c-elemental silicon, substitutional Ag (Ag_{Si}), charge +1, spin 1, about Cs symmetry, nucleus: Ag with 4 Si at 2.47 to 2.54 Å, part of the defect, 2.49 Å from the atom with the most spin by PBEsol on HSE06 geometries (remark: the ground state is unsure) -> net unpaired spin inside the atomic Voronoi polyhedron 0.257 electrons
HfSiO4 (hafnium(IV) silicate) in I41/amd, defect pair of a F-for-O substitution and an Y-for-Hf substitution (F_{O}–Y_{Hf}), charge +1, spin 1/2, about Cs symmetry, nucleus: Y with 7 O at 2.16 to 2.45 Å and 1 F at 2.30 Å, part of the defect, 2.45 Å from the atom with the most spin by HSE06 -> net unpaired spin inside the atomic Voronoi polyhedron -0.005 electrons, N_s↑ − N_s↓ in the atom's PAW sphere -0.001 electrons, spin-up minus spin-down p occupation in the atom's PAW sphere -0.003 electrons, d-orbital spin population in the atom's PAW sphere -0.006 electrons
HfO2 (hafnium dioxide) in Pca21, defect pair of an Y-for-Hf substitution and an O-site vacancy (Y_{Hf}–V_{O}), charge +2, spin 1/2, on the O site with 3 Hf at a mean 2.10 Å, about C1 symmetry, nucleus: Hf with 7 O at 2.08 to 2.23 Å, 2.11 Å from the atom with the most spin by PBEsol on HSE06 geometries (remark: the electron may be partly the host's own) -> net unpaired spin inside the atomic Voronoi polyhedron -0.005 electrons
hexagonal lanthanum(III) oxide in P-3m1, Sn-for-La substitution (Sn_{La}), charge 0, spin 1/2, about C3v symmetry, nucleus: La with 7 O at 2.35 to 2.78 Å, 6.43 Å from the atom with the most spin by r2SCAN on HSE06 geometries (remark: this charge is never the stable one) -> net unpaired spin inside the atomic Voronoi polyhedron 0.001 electrons
ordered Hf0.5Zr0.5O2 in Pc, S-for-O substitution (S_{O}), polar orthorhombic phase, Hf and Zr in alternate (001) planes, charge -1, spin 1/2, on the O site with 1 Hf and 2 Zr at a mean 2.11 Å, about C1 symmetry, nucleus: Zr with 6 O at 2.10 to 2.38 Å and 1 S at 2.37 Å, with the most spin by DD-PBE0 on HSE06 geometries -> net unpaired spin inside the atomic Voronoi polyhedron 0.378 electrons
4H-carborundum, defect pair of a vanadium-for-Si substitution and the H interstitial, 4H polytype, charge 0, spin 1, on the quasi-cubic site of Si, about Cs symmetry, nucleus: Si with 4 C at 1.84 to 1.90 Å, 3.15 Å from the atom with the most spin, mean of 2 alike by HSE06 -> net unpaired spin inside the atomic Voronoi polyhedron 0.005 electrons, N_s↑ − N_s↓ in the atom's PAW sphere 0.002 electrons, spin-up minus spin-down p occupation in the atom's PAW sphere 0.002 electrons
wurtzite AlN in P63mc, Hf on Al's site next to a vacancy of Al, charge +1, spin 3/2, about Cs symmetry, nucleus: Hf with 4 N at 1.96 to 2.07 Å, part of the defect, 4.47 Å from the atom with the most spin by PBEsol on HSE06 geometries (remark: the ground state is unsure) -> net unpaired spin inside the atomic Voronoi polyhedron 0.002 electrons
rutile titanium(IV) oxide, defect pair of a Mg-for-Ti substitution and an O-site vacancy (Mg_{Ti}–V_{O}), charge +1, spin 1/2, about C1 symmetry, nucleus: O with 3 Ti at 1.92 to 2.10 Å, 2.59 Å from the atom with the most spin by r2SCAN on HSE06 geometries (remark: this charge is never the stable one) -> net unpaired spin inside the atomic Voronoi polyhedron 0.064 electrons
rock salt magnesium monoxide, vanadium-for-Mg substitution, charge +2, spin 1/2, about D4h symmetry, nucleus: V with 6 O at 1.90 to 1.99 Å, part of the defect and with the most spin by PBEsol on HSE06 geometries -> net unpaired spin inside the atomic Voronoi polyhedron 0.929 electrons
alpha-quartz silicon(IV) oxide, defect pair of a Mg-for-Si substitution and the Li interstitial (Mg_{Si}–Li_{i}), charge 0, spin 1/2, about C1 symmetry, nucleus: Si with 4 O at 1.60 to 1.63 Å, 3.32 Å from the atom with the most spin by r2SCAN on HSE06 geometries -> net unpaired spin inside the atomic Voronoi polyhedron 0.000 electrons
zinc blende Si0.5Ge0.5, Mn-for-Si substitution (Mn_{Si}), an ordered alloy, charge +1, spin 1, about Td symmetry, nucleus: Si with 4 Ge at 2.40 Å, 7.86 Å from the atom with the most spin, mean of 12 alike by DD-PBE0 on HSE06 geometries (remark: may be spin-contaminated) -> net unpaired spin inside the atomic Voronoi polyhedron -0.011 electrons
monoclinic zirconium oxide in P21/c, defect pair of a Cl-for-O substitution and a Nb-for-Zr substitution (Cl_{O}–Nb_{Zr}), charge 0, spin 1, on the O site with 3 Zr at a mean 2.09 Å, about C1 symmetry, nucleus: Nb with 6 O at 2.11 to 2.24 Å and 1 Cl at 2.36 Å, part of the defect and with the most spin by HSE06 -> net unpaired spin inside the atomic Voronoi polyhedron 1.437 electrons, N_s↑ − N_s↓ in the atom's PAW sphere 0.010 electrons, spin-up minus spin-down p occupation in the atom's PAW sphere 0.013 electrons, d-orbital spin population in the atom's PAW sphere 1.369 electrons
zinc blende indium monophosphide, defect pair of an O-for-P substitution and a S-for-P substitution (O_{P}–S_{P}), charge +1, spin 1/2, about Cs symmetry, nucleus: In with 4 P at 2.55 to 2.58 Å, 7.05 Å from the atom with the most spin, mean of 2 alike by PBEsol on HSE06 geometries (remark: this charge is never the stable one) -> net unpaired spin inside the atomic Voronoi polyhedron 0.007 electrons
rutile tin(IV) oxide in P42/mnm, defect pair of a Nb-for-Sn substitution and a Sn-site vacancy (Nb_{Sn}–V_{Sn}), charge -2, spin 1/2, about C1 symmetry, nucleus: Sn with 6 O at 1.94 to 2.10 Å, 4.73 Å from the atom with the most spin by PBEsol on HSE06 geometries -> net unpaired spin inside the atomic Voronoi polyhedron 0.000 electrons
zinc blende gallium monophosphide in F-43m, Hg-for-Ga substitution (Hg_{Ga}), charge 0, spin 1/2, about Cs symmetry, nucleus: Ga with 4 P at 2.33 to 2.37 Å, 2.33 Å from the atom with the most spin by r2SCAN on HSE06 geometries (remark: probably depends on the cell's size; sensitive to the k-mesh) -> net unpaired spin inside the atomic Voronoi polyhedron 0.000 electrons
cubic yttrium(III) oxide in Ia-3, defect pair of a F-for-O substitution and an O-site vacancy (F_{O}–V_{O}), charge 0, spin 1/2, about C1 symmetry, nucleus: Y with 6 O at 2.26 to 2.34 Å, 3.75 Å from the atom with the most spin by DD-PBE0 on HSE06 geometries -> net unpaired spin inside the atomic Voronoi polyhedron 0.079 electrons